DFT results

α-cristobalite SiO2(101) with 2.4 OSiMe3 and 2.4 OH per nm², C atom (in a molecule with no bond to the surface; bonded to 3 H and N; one of 6 alike) of intact adsorbed SiH(NMe2)3, coverage 0.61 per nm²; r2SCAN on r2SCAN+rVV10 geometries (remark: one of several forms of this termination); Bader effective charge of carbon in the ground state: 0.31 e; Bader atomic charge q(C) in the core-hole final state, hole charge counted: -0.79 e; Bader electron gain ΔN of the adsorbate in response to core ionization (overestimates the transferred charge): 0.09; difference between the highest and lowest initial-state C 1s shifts of like atoms: 0.43 eV
amorphous Al2O3 with 7.2 OH per nm², C atom (bonded to 3 H and C) of intact adsorbed EtNH2, coverage 0.90 per nm²; r2SCAN on r2SCAN+rVV10 geometries (remark: one small patch, and a learned potential made the glass; the surface is metastable, as it has a lower form); Bader effective charge of carbon in the ground state: 0.08 e; Bader atomic charge q(C) in the core-hole final state, hole charge counted: -1.11 e; Bader electron gain ΔN of the adsorbate in response to core ionization (overestimates the transferred charge): 0.07